Calculated properties

| crystal | space group | case | theory | remark | result |
|---|---|---|---|---|---|
| wurtzite GaN | P63mc | As on N's site next to Zn on Ga's site, charge +1 | DFT (r2SCAN) | such values missed their lab check, which had only other elements; the ground state's spin is unsure | mean Ga 2p BE shift vs. defect-free bulk in the initial-state approximation (2 atoms 2.9 Å from the defect centre, lower-valued of 2 groups at this distance) 0.68 eV; initial-state chemical shift of the gallium 2p binding energy, referenced to the perfect lattice, for the atom with the higher value of 2 distinct kinds lying 2.9 Å from the centre of the defect 0.72 eV; initial-state Ga 2p core-level binding-energy shift relative to the perfect crystal, averaged over 3 atoms 3.3 Å from the defect center 0.27 eV; initial-state Ga 2p core-level binding-energy shift relative to the perfect crystal, averaged over 2 atoms 3.6 Å from the defect center 0.31 eV; initial-state Ga 2p core-level binding-energy shift relative to the perfect crystal, averaged over 2 atoms 3.8 Å from the defect center 0.42 eV |
| zincblende GaP | F-43m | N(P)–V(P) center, charge +1 | DFT (r2SCAN) | such values missed their lab check, which had only other elements; one k-point can split like atoms by about 0.3 eV | ΔE_B(Ga 2p) w.r.t. perfect bulk (initial-state approx., 1 atom, 1.5 Å from defect center) 1.33 eV; Ga 2p binding energy shift from the defect-free crystal in the initial-state approximation, for one atom 2.8 Å from the defect centre (lower value of 2 site types at this distance) 0.70 eV; initial-state chemical shift of the gallium 2p binding energy, referenced to the perfect lattice, for the atom with the higher value of 2 distinct kinds lying 2.8 Å from the centre of the defect 0.78 eV; ΔE_B(Ga 2p) w.r.t. perfect bulk (initial-state approx., 1 atom, 2.9 Å from defect center) 0.76 eV; ΔE_B(P 2p) w.r.t. perfect bulk (initial-state approx., 1 atom, 3.1 Å from defect center) 0.37 eV; initial-state P 2p core-level binding-energy shift relative to the perfect crystal, averaged over 2 atoms 3.2 Å from the defect center 0.50 eV |
| zincblende GaAs | F-43m | B(Ga)–Sn(Ga) center, charge +1 | DFT (r2SCAN) | such values missed their lab check, which had only other elements; one k-point can split like atoms by about 0.3 eV | ΔE_B(Ga 2p) w.r.t. perfect bulk (initial-state approx., 1 atom, 3.4 Å from defect center) 0.32 eV; initial-state Ga 2p core-level binding-energy shift relative to the perfect crystal, averaged over 2 atoms 4.4 Å from the defect center 0.25 eV; initial-state Ga 2p core-level binding-energy shift relative to the perfect crystal, averaged over 4 atoms 5.2 Å from the defect center 0.21 eV; ΔE_B(Ga 2p) w.r.t. perfect bulk (initial-state approx., 1 atom, 5.9 Å from defect center) 0.19 eV |